{"compound": "ZrCu2Ga", "space_group": "Fm-3m, No. 225", "system": "uniaxial [111] strain of -0.75%", "method": "DFT (PBEsol)", "remark": "without LO-TO splitting", "maximum zone-center phonon frequency (no LO-TO splitting) [cm^-1]": 216}
{"compound": "LuInV2O8", "space_group": "I-4", "method": "DFT (r2SCAN)", "remark": "doubtful", "direction-averaged hole mass mh (harmonic mean) [m₀]": 2.490}
{"compound": "Cs2KNaOI2", "space_group": "Immm", "system": "+2.4% biaxial strain in the (001) plane", "method": "DFT (r2SCAN)", "one-third of the trace of the high-frequency dielectric tensor": 2.918, "directionally averaged long-wavelength refractive index": 1.708}
{"compound": "CdHg4Se3Te2", "space_group": "Imm2, No. 44", "system": "-0.8% (001) biaxial strain", "method": "DFT (PBEsol)", "lowest ω_opt(Γ) (< 0 if imaginary) [cm^-1]": 15.70}